Simulation summary

PBEsol gives the (110) surface of Sc-Ag-Al compound ScAg2Al in Fm-3m (6.9 Å thick film) an average nearest-neighbor distance ⟨dNN⟩ of 2.773 Å, a distance between the top and bottom atomic planes of the slab of 4.809 Å and a shortest interatomic distance d_min of 2.735 Å.
PBEsol gives a neutral Al-on-As antisite defect (site 6 of 8) in ordered Ga0.75Al0.25As in Pm (32-atom supercell, elemental reference states) (remark: doubtful) a formation energy of 2.71 eV.
r2SCAN gives MgH2WO5 in P-1 (remark: doubtful) a conduction-band effective mass of 3.92 mₑ.
PET-MAD-S 1.6 (machine-learned potential) gives actinium(110) surface in Fm-3m (5.9 Å thick film) a surface energy σ of 0.68 J/m².
r2SCAN predicts that Ga4Al2N4SbP in Cm (remark: doubtful) has an electronic DOS in a window of about ±0.4 eV centered on the Fermi energy of 0.106 states/eV per atom.
PBEsol gives Al4SiO8 in C2/m a cell volume per atom of 9.6 Å³ per atom.
PBE predicts that a (001)-oriented film of Mo-Fe compound Mo2Fe (approximately 13 Å thick, {110} in cubic notation, with rhenium replacing the outermost molybdenum) has an electronic DOS in a window of about ±0.2 eV centered on the Fermi energy of 0.990 states/eV per atom, a spin polarization near the Fermi level of 1.60 % and a max. atomic spin moment ms of 2.368 μ_B.
PBE gives the (100) surface of tungsten titanium oxide (WTiO4) in I-4m2 (3.9 Å thick film) an electronic DOS in a window of about ±0.2 eV centered on the Fermi energy of 0.493 states/eV per atom.